First-principles data

Calculations on rhombohedral SrNi5In (R-3m) with r²SCAN yield a mean Bader charge (Sr) of 1.27 e, a mean Bader charge (Ni) of -0.30 e and a mean Bader charge (In) of 0.24 e.
Calculations on monoclinic TlCr3Se5 (C2/m) with r²SCAN yield a mean Bader charge (Tl) of 0.63 e, a mean Bader charge (Cr) of 1.26 e and a mean Bader charge (Se) of -0.88 e.